Simulation summary

HfPtSi [Pnma, no. 62], start: HSE06 by G₀W₀@HSE06 with spin-orbit coupling -> G₀W₀ margin of the topological class 1.12 eV, E_inv (G0W0, negative for inverted bands) -1.12 eV, lasting inversion energy from one-shot GW -1.12 eV
MgTaN2 [Cmcm], temperature: 1600 by PET-MAD -> maximum minus minimum axial CTE (300–1600 K, uMLIP MD) 1.9 ppm/K